DFT results

Calculations on the (100) surface of Ga3PAs2 [Imm2] (4.0 Å film) with PBEsol yield a surface formation energy of 0.60 J m-2. Calculations on the (11-20) surface of CuYOS [R3m] (11.4 Å film) with PBEsol yield a surface formation energy of 0.97 J m-2. Calculations on the (001) surface of Ti [Fm-3m] (14.2 Å film) with PBE (remark: doubtful: it includes the strain energy of another functional's geometry) yield a surface formation energy of 1.60 J m-2. Measurements on Ti (phase not stated) find a mean surface energy of 1.7 J/m² (high temperature, printed temperature unit doubtful). Calculations on the rock-salt lithium chloride(001) surface [Fm3̄m] (t_film = 12.7 Å) with LDA yield a surface formation energy of 0.26 J m-2. With PET-OMat-S (machine-learned potential), we obtain for the (0001) surface of hcp Cd [P63/mmc] (7.9 Å film) a surface formation energy of 0.26 J m-2. When Cd (phase not stated) is measured, the mean surface energy is 0.67 J/m² (573 K). Calculations on the HfZrN₂(001) surface [I4₁/amd] (t_film = 6.8 Å) with vdW-DF-cx (remark: doubtful: it includes the strain energy of another functional's geometry) yield a surface formation energy of 1.92 J m-2. With PBEsol, we obtain for the CsCl-type CoFe(110) surface (t_film = 15.8 Å) a surface formation energy of 2.62 J m-2. With rev-vdW-DF2, we obtain for the Hf₂TiCN₂(112̄0) surface [P3m1] (t_film = 9.5 Å) (remark: doubtful: it includes the strain energy of another functional's geometry) a surface formation energy of 3.40 J m-2. Calculations on the FeCo₂Pt₃(110) surface [P4/mmm] (t_film = 7.5 Å) with MACE-MPA-0 (machine-learned potential) yield a surface formation energy of 2.04 J m-2. Calculations on the Re₃Ir(100) surface [I4/mmm] (t_film = 5.8 Å) with PBEsol yield a surface formation energy of 4.06 J m-2. Calculations on the (110) surface of B2 HfRu [Pm-3m] (4.5 Å film) with PET-MAD-S 1.6 (machine-learned potential) yield a surface formation energy of 2.45 J m-2. With PBE, we obtain for the (100) surface of Al6P3As2Sb [C2] (12.0 Å film) (remark: doubtful: it includes the strain energy of another functional's geometry) a surface formation energy of 0.76 J m-2. Calculations on the InGaAlAs₃(010) surface [Imm2] (t_film = 8.2 Å) with WC (remark: doubtful: it includes the strain energy of another functional's geometry) yield a surface formation energy of 0.67 J m-2. Calculations on the epsilon-bismuth oxide(001) surface [Pccn] (t_film = 11.2 Å) with PET-MAD-S 1.6 (machine-learned potential) yield a surface formation energy of 1.01 J m-2. Calculations on the TiWO₄(100) surface [P4̄2₁m] (t_film = 9.6 Å) with LDA yield a surface formation energy of 1.41 J m-2. Calculations on the ZrTi₃N₄(010) surface [C2/m] (t_film = 7.7 Å) with PBE yield a surface formation energy of 2.61 J m-2.